Computed values

When the H2SO4-aided reaction of SiF3-NHSiH3 (SiN cluster model) with liquid water to break the Si-N bond (explicit solvation by 3 extra waters, 1 molar etchant in preassociated form, associative channel) is calculated with ωB97M-V/C-PCM//B3LYP-D4 (remark: this method missed its lab check; no saddle was found, so a constrained structure stands in for it), the relative free energy of TS6 (Si-N scission, 25 °C, isolated reactants = 0) is 17.5 kJ mol⁻¹.